At the transition-state theory on r2SCAN+rVV10 level, the reaction O-H* + Y(MeCp)3 → O-Y(MeCp)2* + MeCpH (Y(MeCp)3 = tris(methylcyclopentadienyl)yttrium) at a full inhibitor layer of (dimethylamino)trimethylsilane (bound by SiMe3(NMe2) + H* → SiC3H9* + C2H7N; 2.5 per nm²), less one molecule per cell, on OH-terminated amorphous HfO2 (6.7 OH nm⁻²) (1.19 nm² surface unit cell, gas-phase pressure of 10 Pa) (remark: not checked against measurements; one patch of a glass that a learned potential made; with estimated vibrations) shows a Arrhenius activation energy of the reaction from the adsorbed state (250 °C) of 1.23 eV, a log10 of the prefactor of the reaction from the adsorbed state in s⁻¹ (250 °C) of 10.7, a log10 of the rate constant of the reaction from the adsorbed state in s⁻¹ (250 °C) of -1.1, a log10 of the reverse rate constant in s⁻¹ (250 °C) of 7.7 and a log10 of the reaction probability per collision (250 °C) of -9.9.

According to transition-state theory on optB88-vdW//r2SCAN+rVV10, the reaction [C4H7O2]* + Mo(CO)6 → [C4H7O2]Mo(CO)5* + CO at a full inhibitor layer of butanoic acid (bound by nPrCOOH → C4H7O2* + ½ H2; 5.6 per nm²) on clean TiN(100) (1.78 nm² surface unit cell, gas-phase pressure of 10 Pa) (remark: not checked against measurements; from a constrained structure, not a true saddle; with estimated vibrations) has a log10 of the rate constant of the reaction from the adsorbed state in s⁻¹ (250 °C) of -49.6.

According to r2SCAN+rVV10, the reaction O-H* + RuCp2 → O-Ru(C5H5)* + CpH (RuCp2 = bis(cyclopentadienyl)ruthenium) on wurtzite ZnO(0001) surface hydroxylated with 5.6 OH/nm² at bridging sites (cell footprint 1.08 nm²) (remark: not checked against measurements; the polar slab has an unscreened field) has a reaction energy (from the separated reactants to the adsorbed products) of 0.47 eV, a reaction energy (from the separated reactants to the separated products) of 1.47 eV and a desorption energy of the gaseous product of 1.00 eV.

According to transition-state theory on optB88-vdW//r2SCAN+rVV10, tetrakis(dimethylamido)hafnium adsorbed on a full inhibitor layer of pyridine (bound by pyridine → pyridine*; 1.9 per nm²) on amorphous RuO2 film on Ru(0001) bearing 3.8 OH/nm² (model of the native oxide on Ru) (cell footprint 1.57 nm²) (remark: not checked against measurements; its electronic state is in doubt; one patch of a glass that a learned potential made; the reference layer relaxed to a lower form; with estimated vibrations) has a Arrhenius activation energy of molecular desorption (250 °C) of 1.61 eV, a log10 of the rate constant of molecular desorption in s⁻¹ (150 °C) of 3.1, a log10 of the rate constant of molecular desorption in s⁻¹ (250 °C) of 6.7 and a log10 of the rate constant of molecular desorption in s⁻¹ (350 °C) of 9.2.